{"compound": "TaNb3V2C6", "space_group": "C2/m", "system": "(100) surface, 4.6 Å film", "method": "PET-MAD-S 1.6 (machine-learned potential)", "surface energy [J/m2]": 3.52}
{"compound": "NiAs-type MoN", "space_group": "P63/mmc", "system": "(10-10) surface, 10.0 Å film", "method": "PET-MAD-S 1.6 (machine-learned potential)", "surface energy [J/m2]": 1.58}
{"compound": "hcp Sc", "space_group": "#194", "system": "(0001) slab, 10.2-Å-thick slab", "method": "rSCAN", "remark": "doubtful: it includes the strain energy of another functional's geometry", "surface energy [J/m2]": 1.35}
{"compound": "RhCuAl₄", "space_group": "#97", "system": "(100) slab, 9.0-Å-thick slab", "method": "DFT (PBEsol)", "surface energy [J/m2]": 1.71}
{"compound": "CeB₆", "space_group": "#221", "system": "(111) slab, 4.7-Å-thick slab", "method": "PET-OMat-S (machine-learned potential)", "surface energy [J/m2]": 1.58}
{"compound": "PtPdGeSi", "space_group": "Pmc21", "system": "(110) surface, 9.3 Å film", "method": "vdW-DF-C09", "remark": "doubtful: it includes the strain energy of another functional's geometry", "surface energy [J/m2]": 1.46}
{"compound": "Cu", "space_group": "Fm-3m", "system": "(111) surface, 12.6 Å film", "method": "revPBE", "remark": "doubtful: it includes the strain energy of another functional's geometry", "surface energy [J/m2]": 1.14, "measured": "Cu (Fm-3m): mean surface energy = 1.7 J/m² (approximate, solid-vapour)"}
{"compound": "Ni3Cu2Al5", "space_group": "P4/mmm", "system": "(110) surface, 8.3 Å film", "method": "PET-OMat-S (machine-learned potential)", "surface energy [J/m2]": 1.32}